| Formula | Space group | Case | Theory | Remark | Result |
|---|---|---|---|---|---|
| CaPt2In | P63/mmc | (10-10) surface, 7.9 Å film | DFT-PBEsol | doubtful | density of electronic states g(E) within roughly 0.2 eV on either side of the Fermi level 0.470 states/eV per atom |
| hexagonal Si3C | P-6m2 | substitutional O on the C site, 1 out of 8 | DFT-HSE06 | - | density of electronic states g(E) within roughly 0.4 eV on either side of the Fermi level 0.062 states/eV per atom |
| MnFeBr4 | R-3m | neutral H interstitial, 24-atom cell | DFT-r2SCAN | - | spin polarisation in the vicinity of the Fermi level -100 %; total magnetic moment per cell 35 Bohr magnetons; largest on-site spin moment 4.595 Bohr magnetons |
| trigonal Al2Cu3NiHf2 | P3m1 | - | MACE-MPA-0 (machine-learned potential) | - | bulk modulus K 143 GPa |
| orthorhombic AgBa2 | Pnma | - | DFT-HSE06 | doubtful: it includes the strain energy of another functional's geometry | E_form -0.17 eV per atom |
| CsGaH4 | Pnma | neutral Ga vacancy, 48-atom cell | DFT-r2SCAN | - | total magnetic moment per cell 1 Bohr magnetons; largest on-site spin moment 0.015 Bohr magnetons |
| CaCo2P2 | - | (100) film, about 8 Å thick (on the ordered crystal's own axes), with Ba for the outermost Ca | PBEsol+DMFT | - | largest local d moment surviving at long times in the paramagnet 0.260 Bohr magnetons; maximum instantaneous local moment of a d shell 1.407 Bohr magnetons; m*/m_band 1.346 |
| tetragonal AlAu4Y5 | P4/mmm | (110) surface, thickness t = 5.0 Å | PET-OMat-S (machine-learned potential) | - | E_surf 0.88 J/m^2 |